First-principles data

the reaction CH2CHCCH2O* → CHCHCCH2O* + H* on Ru(10-11); rev-vdW-DF2; C-H distance in the transition state (breaking bond) 1.61 Å; magnitude of the transition state's imaginary frequency (rigid slab) 832 cm-1; net Bader charge on the adsorbate in the transition state -1.07 e; zero-point correction to the forward barrier -0.12 eV
the reaction Mo(N(CH3)2)2* + O* → Mo(CH3NCH2)(N(CH3)2)* + OH* on Mo(111); rev-vdW-DF2; C-H distance in the transition state (breaking bond) 1.48 Å; H-O distance in the transition state (forming bond) 1.28 Å; magnitude of the transition state's imaginary frequency (rigid slab) 1454 cm-1; net Bader charge on the adsorbate in the transition state -1.39 e; zero-point correction to the forward barrier -0.17 eV
reaction Ir(EtCp)* → Ir(cyclo[C(CHCH3)CHCHCHCH])* + H* on Ir(211); rev-vdW-DF2; C-H distance in the transition state (breaking bond) 1.40 Å; magnitude of the transition state's imaginary frequency (rigid slab) 544 cm-1; net Bader charge on the adsorbate in the transition state 0.08 e; zero-point correction to the forward barrier -0.13 eV